First-principles data

With DFT (PBEsol), we obtain for amorphous W48B12N40 (melt-quenched) (remark: some light atoms bonded to each other; not fully relaxed; a learned potential made the glass) a typical spacing between each boron atom and the closest other boron atom of 2.32 Å, a typical interatomic distance from boron to the closest nitrogen of 2.75 Å, a typical interatomic distance from boron to the closest tungsten of 2.25 Å, a typical spacing between each nitrogen atom and the closest other nitrogen atom of 2.58 Å, a typical interatomic distance from nitrogen to the closest tungsten of 1.99 Å and a typical spacing between each tungsten atom and the closest other tungsten atom of 2.69 Å.